First-principles data

We ran HSE06+SOC on electron transport in ScSeS (space group C2/m) and found that its Seebeck coefficient at 600 K (doping 1e+18 per cm³) is -570 μV/K, its Seebeck coefficient at 600 K (doping 1e+19 per cm³) is -373 μV/K, its Seebeck coefficient at 600 K (doping 1e+20 per cm³) is -186 μV/K and its Seebeck coefficient at 600 K (doping 1e+21 per cm³) is -59 μV/K. When holes in NaYS2 (space group R-3m) is calculated with HSE06+SOC, the Seebeck coefficient at 600 K (doping 1e+18 per cm³) is 706 μV/K, the Seebeck coefficient at 600 K (doping 1e+19 per cm³) is 509 μV/K, the Seebeck coefficient at 600 K (doping 1e+20 per cm³) is 318 μV/K and the Seebeck coefficient at 600 K (doping 1e+21 per cm³) is 150 μV/K.